DFT results

cassiterite (SnO2), -2.25% biaxial strain in the (100) plane, other dimensions held
functional: DFT-HSE06
mean distance to the nearest neighbour: 2.029 Å
shortest distance from O to its first shell of neighbours: 2.029 Å
longest distance from O to its first shell of neighbours: 2.031 Å

B1 CaO, -1.2% biaxial strain in the (110) plane
functional: HLE17
computed smallest direct gap: 4.841 eV
expt.: unstrained CaO (NaCl type, Fm-3m): smallest direct gap 6.88 eV (single crystal, 2 K, direct gap at X point)

C1 Cu1 N1 O1 [R-3]
functional: r2SCAN+D3(BJ)
energy of formation: 0.28 eV/atom

C6 F6 [P2_1/c]
functional: r2SCAN+D3(BJ)
mean distance from the F site to its first shell of neighbours: 1.329 Å

Cd4 N3 [I4/mmm]
functional: SevenNet-l3i5 (machine-learned potential)
bulk modulus: 75 GPa

In1 Nb1 O4 [P2_12_12]
functional: DFT-r2SCAN
energy relative to the P2/c order: 86.13 meV/atom

As1 B3 Ga5 N7 [P3m1]
functional: rev-vdW-DF2
computed band gap: 0.00 eV

B1 Hf4 P3 [Pm-3m], at 1.5 GPa
functional: PET-OMAD-S (machine-learned potential)
volume: 16.3 Å³/atom

Fe1 Ni1 Pd1 [C2/m]
functional: DFT-PBEsol
density of states within about 0.2 eV of the Fermi level: 0.750 states/eV per atom
spin polarisation near the Fermi level: -58.18 %
shear modulus (Hill average): 78.69 GPa
Young's modulus (Hill average): 209.4 GPa
largest spin moment on one atom: 2.873 μB
Poisson's ratio (Hill average): 0.331

LiTiPb2O6 [R3], -1.5% uniaxial strain along [1-100]
functional: DFT-r2SCAN
density of states within about 0.2 eV of the Fermi level: 0.273 states/eV per atom
energy relative to the unstrained cell: 1.458 meV/atom
uniaxial stress, positive in tension: -2.275 GPa

Pb7 Se8 Sn1 [Fm-3m], -0.5% biaxial strain in the (001) plane
functional: DFT-HSE06
computed smallest direct gap: 0.313 eV
energy relative to the unstrained cell: 0.659 meV/atom
mean in-plane stress, positive in tension: -0.713 GPa

YCrPd6 [P4/mmm]
functional: DFT-HSE06
remark: not the ground state
density of states within about 0.2 eV of the Fermi level: 0.506 states/eV per atom
spin polarisation near the Fermi level: 18.81 %
largest spin moment on one atom: 3.565 μB

Co1 Fe4 Ni2 [Fmm2], +3% biaxial strain in the (001) plane
functional: DFT-PBEsol
longest distance from Co to its first shell of neighbours: 2.492 Å
strain normal to the (001) plane: -2.397 %

O6 Sn1 Y2 Zn1 [C2/m], at 2.5 GPa
functional: DFT-r2SCAN
longest distance from Y to its first shell of neighbours: 2.308 Å
change in volume: -1.760 %

C8H26Al2N4 [P-1], at 1.5 GPa
functional: r2SCAN+D4
volume: 7.5 Å³/atom

NpAsTe [P4/nmm]
functional: PBEsol+SOC
density of states within about 0.2 eV of the Fermi level: 1.985 states/eV per atom
largest spin moment on one atom: 3.164 μB
largest orbital moment on one atom, in size: 3.363 μB